First-principles data

a-InGaZnO4 (cooling rate 270 K/ps), Ga atom (neighbours O at 1.87, 1.87 and 1.87 Å; H at 1.53 Å; nearest metal Zn at 3.02 Å; 1.53 Å from the defect) at an O vacancy holding one H (charge +1; as H on metal; the missing O was bonded to 1 In and 3 Zn; nearest metals Zn at 1.9 Å, Zn at 2.3 Å, In at 2.6 Å, Zn at 2.9 Å and Ga at 3.2 Å) | HSE06 ΔSCF on r2SCAN geometries (remark: not checked against measurements; a learned potential made the glass; includes a lasting rearrangement of the glass; without the cell's charged background, about 0.2 eV higher per unit of positive charge) | XPS chemical shift ΔEb of the Ga 2p level relative to its mean in the defect-free film -0.81 eV
non-crystalline Ga2O3, Ga atom (neighbours O at 1.84, 1.98, 1.98 and 2.01 Å; H at 1.60 Å; nearest metal Ga at 2.92 Å; 1.6 Å from the defect) at an O vacancy holding two H (charge 0; as two H on metals; the missing O was bonded to 3 Ga; nearest metals Ga at 1.6 Å, Ga at 1.8 Å, Ga at 2.7 Å, Ga at 2.8 Å and Ga at 3.4 Å) | r2SCAN ΔSCF (remark: not checked against measurements; a learned potential made the glass) | XPS chemical shift ΔEb of the Ga 2p level relative to its mean in the defect-free film 0.04 eV